Simulation summary

Compound  Symmetry  Method  Result
AgGaOS  P21/c  DFT-r2SCAN  Bader volume averaged over Ag sites 19.4 Å^3; Bader volume averaged over Ga sites 10.6 Å^3; Bader volume averaged over O sites 16.6 Å^3; Bader volume averaged over S sites 26.7 Å^3
KAg2F3  Cmc21  DFT-r2SCAN  Bader volume averaged over K sites 17.7 Å^3; Bader volume averaged over Ag sites 18.7 Å^3; Bader volume averaged over F sites 13.2 Å^3
PbBi2F8  C2/m  DFT-r2SCAN  Bader volume averaged over Pb sites 20.5 Å^3; Bader volume averaged over Bi sites 15.9 Å^3; Bader volume averaged over F sites 13.5 Å^3
Ba3Zn2Al2  Pbcm  DFT-r2SCAN  Bader volume averaged over Ba sites 31.7 Å^3; Bader volume averaged over Zn sites 28.0 Å^3; Bader volume averaged over Al sites 33.7 Å^3